Calculated properties

1. Ge dangling bond bonded to two Si atoms and one Ge atom near the interface between SiO₂ and fully relaxed Si₀.₇₅Ge₀.₂₅(001), 1.4 Å into the Si0.75Ge0.25 from interface 1, total charge 0, reaction: Ge• + HF → Ge-F + H: LC-ωPBE (remark: one path at one site in one model; the released atom ends up bonded, not free; not checked against measurements) relative energy of the initial state (zero: separated neutral dangling bond and HF gas molecule) 0.02 eV, apparent activation energy relative to the separated neutral dangling bond and gas-phase HF 1.97 eV, FS energy referenced to the separated reactants, neutral dangling bond and gas-phase HF 0.61 eV